When ordered Al0.5Ga0.5N in P4/mmm, No. 123 is calculated with DFT (PBEsol), the static k value is 30.5. When the (100) surface of MnP-type NiSi in Pnma (5.1 Å film) is calculated with DFT (PBEsol), the density of states within about 0.2 eV of the Fermi energy is 0.763 states/eV per atom. When a (10-10) slab of Mn3FeTe4 in P-3m1, No. 164 (t_film = 7.1 Å) is calculated with DFT (PBEsol), the workfunction is 4.54 eV. We ran DFT-LDA on a neutral S antisite on the W site (S_W) in TaWSSe3 in P3m1, No. 156 (pure-element reservoirs, 24-atom supercell) (remark: doubtful: it includes the strain energy of another functional's geometry) and found that its energy of formation is 4.90 eV.